compound, space group, theory, E_f [eV per atom]
Ta8 V1, I4/mmm, SevenNet-l3i5 (machine-learned potential), 0.02